* RbNbAsO5Cl (P4/nmm), Mo substituting for Nb, 1 in 4: HISS theoretical widest band gap in the vicinity of the Fermi level 4.037 eV, theoretical E_gap (HOMO-LUMO) 4.037 eV, total spin moment ms of the cell 1 μ_B, maximum local spin moment 0.506 μ_B
* Hf4Pt4AlInSb2 (#82): HSE06 hybrid DFT (remark: doubtful: it includes the strain energy of another functional's geometry) energy relative to the composition-weighted average of Hf2Pt2InSb and Hf2Pt2AlSb in their I-42d forms -0.045 meV/atom
* CuAg3Cd2I8 (#5): HLE16 hole eff. mass (directional harmonic avg.) 1.442 m_0
* BaI4 (#2), (100) surface plane, 5.7 Å slab: r²SCAN+D3(BJ)-ATM conduction band minimum below the vacuum level 4.6 eV
* RuPdGa2 (#225): r²SCAN+SOC (remark: doubtful: it includes the strain energy of another functional's geometry) heat of formation -0.5 eV/atom
* BaHf3N4 (#194), Zr_Hf (site 2 of 2), 1 in every 18 substituted: r2SCAN meta-GGA unit cell dimension a 3.276 Å, c lattice constant 23.22 Å, average bond length at the dopant site (6 nearest neighbors) 2.288 Å, lattice volume change on a per-atom basis 0.175 %
* ScTe4 (P4/mcc), (101) surface, 9.7 Å film: DFT (PBEsol) N(E) within ~0.2 eV of EF 0.194 states/eV per atom
* BSe, C_B in a sheet, 1 in every 32 substituted: DFT (PBEsol) ΔE_sub 3.2 eV
* La2AgCu (Pmn21), Pt substituting for Ag, 1 in 8: r2SCAN meta-GGA N(E) within ~0.4 eV of EF 0.849 states/eV per atom
* TiCo, film with its surfaces parallel to the (001) planes, ~8 Å thick, outermost Co replaced by Al: DFT (PBEsol) average distance from each atom to its closest neighbor 2.435 Å, z_max − z_min of the atomic positions 7.418 Å, distance from a substituted site to the nearest host atom in the film 2.644 Å
* W7Ni6 (#166), (10-11) surface plane, 4.1 Å slab: vdW-DF3-opt1 workfunction 4.8 eV
* Ga2SSeTe (#9), (010) surface plane, 6.9 Å slab: DFT (PBEsol) theoretical direct gap Eg,dir 0.878 eV
* Pb5S3Se2 (#139), (110) surface plane, 6.0 Å slab: HSE06 hybrid DFT ionization potential (IP) 4.7 eV
* bcc W, Al_W, 1 in every 32 substituted: PET-OMAD-S (machine-learned potential) ΔE_sub 0.2 eV
* Li2HgSiSe4 (#121), (100) surface plane, 8.6 Å slab: r2SCAN meta-GGA ionization potential (IP) 5.1 eV
* Y8Ge5Sn (#82), As_Ge (site 1 of 2), 1 in every 10 substituted: vdW-DF2 N(E) within ~0.4 eV of EF 0.614 states/eV per atom
* AuAgCu2 (#47), (110) surface plane, 8.8 Å slab: HSE06 hybrid DFT (remark: doubtful: it includes the strain energy of another functional's geometry) surface formation energy 1.0 J/m²
* C15 TiCo2 (#227), Ge_Ti, 1 in every 8 substituted: HSEsol N(E) within ~0.4 eV of EF 0.457 states/eV per atom, spin polarization around the Fermi energy -1.12 %, total spin moment ms of the cell 17.6 μ_B, maximum local spin moment 1.828 μ_B
* YPtSi (#62), neutral Vac_Pt, 24-atom supercell, elemental reference states: HSE06 hybrid DFT (remark: doubtful: it includes the strain energy of another functional's geometry) ΔEf 3.5 eV
* Zn3SSeTe (C2), In substituting for Zn (next to 2 S and 2 Se), 1 in 15: r2SCAN meta-GGA total spin moment ms of the cell 0.925 μ_B, maximum local spin moment 0.237 μ_B
* Hg2ZnTe3 (#156): DFT (PBEsol) theoretical bandgap energy 0.0 eV
* TiFe2Al5 (I4/mmm): HSE12s N(E) within ~0.2 eV of EF 0.295 states/eV per atom, spin polarization around the Fermi energy -7.97 %, maximum local spin moment 3.159 μ_B
* simple hexagonal graphite (C), neutral Vac_C, 72-atom supercell, elemental reference states: r²SCAN+rVV10 ΔEf 8.2 eV; vs experiment: C (graphite, P63/mmc): vacancy formation energy = 7 eV
* LaY2Li2Ag (I4mm): r2SCAN meta-GGA N(E) within ~0.4 eV of EF 1.000 states/eV per atom, energy relative to the composition-weighted average of LaY2Ag3 and LaY2Li3 in their P4/mmm forms -17.95 meV/atom